Calculated properties

- monoclinic PtNiTe4 (space group P2/m, #10): r2SCAN+D3(BJ) E_f -0.3 eV/atom